{"compound": "orthorhombic ScRuCuZn", "space_group": "Pmmm, no. 47", "method": "r2SCAN", "formation energy from the elements [eV per atom]": -0.33}
{"compound": "orthorhombic KBa2Br5", "space_group": "Immm, no. 71", "method": "r²SCAN with spin–orbit coupling", "r2SCAN band gap with spin-orbit coupling [eV]": 4.07}
{"compound": "tetragonal Ba2TaSe2S2", "space_group": "I4/mmm, no. 139", "method": "r²SCAN+rVV10", "orbital-resolved DOS at EF for Ba 5d (eV⁻¹ per Ba atom)": 0.074, "orbital-resolved DOS at EF for Ta 5d (eV⁻¹ per Ta atom)": 1.17, "orbital-resolved DOS at EF for Se 4p (eV⁻¹ per Se atom)": 0.12, "orbital-resolved DOS at EF for S 3p (eV⁻¹ per S atom)": 0.079}
{"compound": "orthorhombic BaYCuTeS2", "space_group": "Cmcm, no. 63", "method": "r²SCAN+rVV10", "remark": "elastically unstable", "stiffness matrix element C44 [GPa]": -20.5, "stiffness matrix element C55 [GPa]": 27.8, "stiffness matrix element C66 [GPa]": 38.1}